{"compound": "Y2SrBaF10", "space_group": "No. 12", "method": "DFT-HSE06", "theoretical density [g/cc]": 3.408, "average nearest-neighbor distance ⟨d_NN⟩ [Å]": 2.202, "cell parameter a [Å]": 8.508, "unit-cell parameter b [Å]": 9.158, "cell length c [Å]": 8.509, "conventional-cell β [degrees]": 119.4}
{"compound": "NbFe2", "space_group": "Fd-3m", "system": "Mo substituting for Fe, 1 in 16", "method": "DFT-r2SCAN", "density of states N(E) averaged over approximately E_F ± 0.4 eV [states/eV per atom]": 0.939, "spin polarisation near the Fermi level [%]": 28.41, "net spin magnetization integrated over the cell [μ_B]": 33.62, "largest local spin magnetic moment μ_spin [μ_B]": 2.554}
{"compound": "SnAl4Ag3Ba2", "space_group": "No. 115", "system": "neutral V_Ba center, 30-atom simulation cell, with respect to the elemental phases", "method": "DFT-PBEsol", "remark": "doubtful: it relaxed to a cell whose proportions differ from the given one's by over 8%", "E_form [eV]": 3.22}
{"compound": "Pb2AlZr5(101) surface", "space_group": "No. 140", "system": "4.9 Å slab", "method": "DFT-r2SCAN", "γ_surf [J/m^2]": 1.53}
{"compound": "Nb2Ta2Ti2C3(001) surface", "space_group": "No. 12", "system": "7.2 Å slab", "method": "PET-MAD-S 1.6 (machine-learned potential)", "γ_surf [J/m^2]": 2.49}
{"compound": "CrSc2H6", "space_group": "No. 225", "system": "neutral V_H center, 36-atom simulation cell, with respect to the elemental phases", "method": "DFT-HSE06", "remark": "doubtful: it includes the strain energy of another functional's geometry", "E_form [eV]": 1.63}
{"compound": "wolframite-type TaScO4", "system": "Pd_Sc center, 1-in-4 replacement", "method": "DFT-HSE06", "remark": "doubtful", "calculated width of the largest electronic gap close to E_F [eV]": 1.512}
{"compound": "Mn4YLaSi4", "space_group": "No. 123", "method": "DFT-r2SCAN", "remark": "doubtful: the run may have ended in a false, metastable or unconverged electronic or spin state", "cell parameter a [Å]": 3.935, "cell length c [Å]": 10.74}
{"compound": "PtTa4", "space_group": "No. 87", "system": "Pd_Pt center, 1-in-5 replacement", "method": "DFT-HSE06", "substitutional energy [eV]": 1.00}
{"compound": "CuH3NCl", "space_group": "I213", "system": "neutral N-on-Cl antisite, 48-atom cell, from the pure elements", "method": "DFT (LDA)", "remark": "doubtful: it includes the strain energy of another functional's geometry", "E_form [eV]": 5.51}
{"compound": "Al2CuYb", "space_group": "No. 12", "system": "Hf_Yb center (20-fold site), 1-in-9 replacement", "method": "DFT-r2SCAN", "substitutional energy [eV]": 1.02}
{"compound": "CaBa8", "space_group": "No. 139", "method": "MS-B86bl", "density of states N(E) averaged over approximately E_F ± 0.2 eV [states/eV per atom]": 1.531}
{"compound": "CsRb3Pb4Br12", "space_group": "Im-3m", "method": "DFT-r2SCAN", "CBM effective mass [mₑ]": 0.22}
{"compound": "Cu7Au6(10-11) surface", "space_group": "No. 166", "system": "12.6 Å slab", "method": "DFT-r2SCAN", "calculated energy band gap [eV]": 0.00}
{"compound": "RuV2", "system": "(0001)-cut slab, film thickness ~13 Å, {111}-oriented with respect to the parent cubic axes, Nb in place of the outermost V", "method": "vdW-DF3-opt2", "density of states N(E) averaged over approximately E_F ± 0.2 eV [states/eV per atom]": 0.835}
{"compound": "wurtzite-stannite CdCu2GeSe4(110) surface", "system": "10.4 Å slab", "method": "DFT (LDA)", "remark": "doubtful: it includes the strain energy of another functional's geometry", "γ_surf [J/m^2]": 0.40}
{"compound": "InMo5V6", "space_group": "No. 71", "method": "SevenNet-l3i5 (machine-learned potential)", "incompressibility [GPa]": 242}
{"compound": "YLa3Ba4Te8", "space_group": "No. 166", "system": "neutral V_Te center (next to 3 Ba and 3 La), 32 atoms/cell", "method": "DFT-r2SCAN", "density of states N(E) averaged over approximately E_F ± 0.4 eV [states/eV per atom]": 0.581}
{"compound": "YbRu2Ge2", "space_group": "I4/mmm", "system": "(100) surface, 8.4 Å film", "method": "DFT-HSE06", "remark": "doubtful", "density of states N(E) averaged over approximately E_F ± 0.2 eV [states/eV per atom]": 0.261}
{"compound": "NbCrCN", "space_group": "No. 160", "method": "DFT-PBEsol", "incompressibility [GPa]": 276}
{"compound": "Li4K2SbAs", "space_group": "No. 25", "method": "DFT (LDA)", "E_f [eV per atom]": -0.65}
{"compound": "SnSi3CGe3", "space_group": "No. 25", "system": "neutral V_Ge center (next to 2 Si and 2 Sn), 32 atoms/cell", "method": "HISS", "density of states N(E) averaged over approximately E_F ± 0.4 eV [states/eV per atom]": 0.123}
{"compound": "PtSiSb", "space_group": "Pbca", "system": "neutral Pt-on-Sb antisite, 24-atom cell, from the pure elements", "method": "DFT-HSE06", "remark": "doubtful: it includes the strain energy of another functional's geometry", "E_form [eV]": 1.70}
{"compound": "TiUCsTe5", "space_group": "No. 51", "system": "neutral H_i center, 32 atoms/cell", "method": "DFT-PBEsol", "density of states N(E) averaged over approximately E_F ± 0.4 eV [states/eV per atom]": 0.918, "spin polarisation near the Fermi level [%]": 65.32, "net spin magnetization integrated over the cell [μ_B]": 8.084, "largest local spin magnetic moment μ_spin [μ_B]": 1.846}
{"compound": "MgKCl3", "space_group": "No. 127", "method": "DFT-HSE06", "cell parameter a [Å]": 6.949, "cell length c [Å]": 5.066}
{"compound": "GaPdMg(10-10) surface", "space_group": "No. 189", "system": "8.5 Å slab", "method": "vdW-DF-cx", "density of states N(E) averaged over approximately E_F ± 0.2 eV [states/eV per atom]": 0.373}
{"compound": "Cd5ZnS6", "space_group": "R3", "method": "DFT-HSE06", "calculated width of the largest electronic gap close to E_F [eV]": 2.335, "calculated energy separation between the highest filled and lowest empty states [eV]": 2.335}
{"compound": "Nb3Al5", "space_group": "P4/mmm", "system": "Pb substituting for Al (next to 6 Al and 6 Nb), 1 in 20", "method": "DFT-PBEsol", "substitutional energy [eV]": 1.99}
{"compound": "In2Te3", "system": "two-dimensional structure", "method": "TASK", "electron affinity (EA) [eV]": 4.10}
{"compound": "IrRuSrO6", "space_group": "No. 149", "system": "neutral Sr_i center, 27 atoms/cell", "method": "r2SCAN+rVV10", "remark": "doubtful", "net spin magnetization integrated over the cell [μ_B]": 5, "largest local spin magnetic moment μ_spin [μ_B]": 1.449}
{"compound": "Al3Ga4P7", "space_group": "No. 44", "system": "Si_Ga center (site 1 of 2), 1-in-8 replacement", "method": "DFT (LDA)", "remark": "doubtful: it includes the strain energy of another functional's geometry", "substitutional energy [eV]": 1.24}
{"compound": "Pt3Ni2Al", "space_group": "Cmmm", "method": "DFT-r2SCAN", "remark": "doubtful", "E_f [eV per atom]": -0.49}